Simulation summary

AuSn3 in C2, neutral Au interstitial, 32-atom cell; r2SCAN; DOS within ~0.4 eV of EF 0.395 states/eV per atom
In4Ga3P6As in Cm, neutral In vacancy (site 2 of 4), 42-atom cell; OFR2 (remark: doubtful); total spin moment ms of the cell 0.948 Bohr magnetons
AgAlTe2 in I-42d, tetragonal, Ti_Al, 10% Ti-doped; HSE06; unit-cell edge length a 6.377 angstrom; length of lattice vector c 12.19 angstrom; avg. dopant–NN distance (4 neighbors) 2.697 angstrom; relative change in volume per atom 0.525 %
NbWO4 in I4_1md, tetragonal; v2-sregTM; calculated Eg 0.00 eV